Q: What does ωB97M-V//r2SCAN+rVV10 give for the reaction HfCl4 → HfCl3* + Cl* at a full inhibitor layer of trimethoxy(propyl)silane (bound by Si(nPr)(OMe)3 + H* → SiC5H13O2* + CH4O; 2.5 per nm²), less one molecule per cell, on amorphous HfO2 with 6.7 OH per nm² (1.19 nm² cell) (remark: not checked against measurements; from a constrained structure, not a true saddle; one patch of a glass that a learned potential made)?
A: The transition-state energy referenced to the reactants at infinite separation is -1.30 eV, the surface reaction barrier starting from the adsorbed state is 0.56 eV and the transition-state energy difference between the inhibited and uninhibited surfaces (inhibited − uninhibited, each at its best site) is 1.25 eV.

Task: estimate the rev-vdW-DF2 result for the elementary step CH3CHCHC* → CH2CHCHC* + H* over the silicon-terminated (021) facet of C49-phase TiSi2 (axis convention a < c < b) (remark: this method missed its lab check).
Answer: barrier height from the adsorbed reactant to the transition state 1.46 eV

Q: What does r2SCAN give for an In atom (with a share of the trapped electrons; neighbours O at 2.14, 2.17, 2.19 and 2.46 Å; nearest metal Zn at 2.54 Å; 1.52 Å from the defect) at an O vacancy (charge 0; the missing O was bonded to 1 In and 3 Zn; nearest metals In at 1.5 Å, Zn at 1.5 Å, Zn at 2.4 Å, Zn at 2.9 Å and In at 3.5 Å) in non-crystalline In–Ga–Zn oxide with [In]:[Ga]:[Zn] = 5:1:6 (remark: a learned potential made the glass; it may ionize in a larger cell)?
A: The excess s-electron population in the atomic sphere over that of the same atom in the absence of the defect is 0.16.

Q: What does r2SCAN ΔSCF on r2SCAN+rVV10 geometries give for a surface Al atom (bonded to 3 O, and to F of the adsorbate; 0.6 Å above the adsorbate-free surface's top heavy atom) beside intact adsorbed WF6 on Al2O3(0001) (α phase, clean surface) (adsorption density 0.73 nm⁻²) (remark: its lab check passed, but had no case like this; partly dissociated, with a bond stretched by over 18%; its calibration, in a metal, may not carry over; at best metastable, as a reacted form is lower; a bond of the surface opens)?
A: The Al 2p3/2 binding energy (referenced to the vacuum level of the adsorbate-free surface, calibrated to one measured line) is 79.45 eV.

Q: What does ωB97X-D3(BJ) give for the precursor complex for gas-phase conversion of CH3C(O)OH and Si(OCH3)(OSiH3)3 into Si(OH)(OSiH3)3 and CH3OC(CH3)O (singlet; second reactant: a molecular model of a methoxy group; surface modeled: silica)?
A: The interatomic distance R(H-O) for the bond cleaved during the reaction is 0.99 Å, the bond order (Mayer) of the H–O bond broken on going from reactants to products is 0.92, the interatomic distance R(C-O) for the bond cleaved during the reaction is 1.43 Å, the bond order (Mayer) of the C–O bond broken on going from reactants to products is 0.86, the H–O separation for the bond created by the reaction is 1.71 Å and the H–O Mayer BO (bond made in the reaction) is 0.08.

Q: What does r2SCAN on r2SCAN+rVV10 geometries give for a Hf atom (in Cl2Hf; bonded to 2 Cl, and to 4 O of the surface) of the adsorbed product of the step HfCl3* → HfCl2* + Cl* (earlier: HfCl4 dissociates at its bond to Cl) on bare w-ZnO(10-10) (adsorption density 0.75 nm⁻²) (remark: the product may have lower forms)?
A: The ground-state q_Bader(Hf) is 2.53 e, the atoms-in-molecules (AIM) charge on Hf with the core vacancy present and its charge counted is 2.61 e and the adsorbate Bader electron gain in the core-hole state (overstates charge transfer) is 0.64.

Q: What does r2SCAN give for cobalt diffusing interstitially in cubic Ta (tantalum) (Im-3m) (remark: this method missed its lab check)?
A: The highest saddle-point energy relative to the substitutional solute is 2.50 eV.

Q: What does r2SCAN+rVV10 give for the reaction [C4H7O2]* + MoCl5 → Cl* + [C4H7O2]MoCl4 at a full inhibitor layer of butanoic acid (bound by nPrCOOH + OH* → C4H7O2* + H2O; 3.4 per nm²) on amorphous SiO2 with 4.1 OH/nm² (cell footprint 1.45 nm²) (remark: not checked against measurements; one patch of a glass that a learned potential made; the separated products may be too high; the slab has a lower form)?
A: The E(separated products) − E(separated reactants) is 0.03 eV.